DFT results

crystal & system & method & remark & Pt-H distance (center to ligand) [Å] & shortest Pt-C distance (center to ligand) [Å] & longest Pt-C distance (center to ligand) [Å] & C-Pt-H angle [degrees] & C-Pt-cod angle [degrees] & H-Pt-cod angle [degrees] \\
\hline
gaseous PtHMe(cod)⁻ & doublet, anion of: (1,5-cyclooctadiene)hydrido(methyl)platinum & ωB97X-D3(BJ) & the ion is at best metastable & 1.619 & 2.101 & 2.197 & 86 & 137 & 137 \\